[r²SCAN+rVV10] a free-standing (101) film of 6 cation layers cut from anatase (I41/amd) TiO2, 2×1 cell, bare, doped with 2 Y for Ti and 1 O vacancy per 39 Å² cell, dopants in the outermost cation layer (remark: not checked against measurements): site-averaged yttrium effective coordination number = 4.85, mean Y–ligand bond length = 2.229 angstrom, average Bader charge on the yttrium atoms = 2.24 e, minimum distance between yttrium atoms = 3.76 angstrom, distance from the O vacancy to the nearest Y atom = 0.64 angstrom, mean change of the bond vectors well away from the dopants = 0.02 angstrom